Calculated properties

Compound	Symmetry	System	Functional	Remark	Result
cubic InGa6AlN8	F-43m, #216	neutral Vac_N center (next to 1 Al and 3 Ga), 32-atom host supercell	r2SCAN	doubtful: the moment doesn't fit the electron count, so bands are partly filled on this k-mesh	calculated largest gap near EF 1.403 eV; calculated electronic gap between occupied and empty levels 0.000 eV
Ca2Pt7GaSi3	I-4m2	Bi substituting for Si (5-fold site), 1 in 6	optB88-vdW	doubtful: it includes the strain energy of another functional's geometry	substitution energy E_sub 2.82 eV